Computed values

## MgGeO2 in P4mm, at 6 GPa
GLLB-SC results
me*: 0.49 m_e

## tetragonal AgGaS2, (001) plane strained biaxially by +1%
PBE results
me*: 0.14 m_e